DFT results

HSE06-D3(BJ)//r2SCAN+rVV10 run on H-terminated Si(110) (one H per surface Si atom), etch step (*Si)(*SiH)2SiH + H2O(g) + H2O(g) → (*Si)(*SiH)SiH(OH) + *SiH2 + H2O(g) (H2O breaking the Si-Si chain bond, with a second H2O as the proton's relay), 1.25 nm² surface cell (remark: r2SCAN+rVV10 missed its lab check on barriers; a lower path may exist) finished: Ea (from the adsorbed state) = 1.95 eV, transition state energy ETS referenced to the free reactants = 1.47 eV, reverse activation barrier with respect to the adsorbed final state = 1.47 eV